First-principles data

According to DFT-r2SCAN, Ca₂GeO₄ [Pnma] has a maximum over directions of the r2SCAN lattice thermal conductivity (LTC) at room temperature of 8.07 W/(m·K).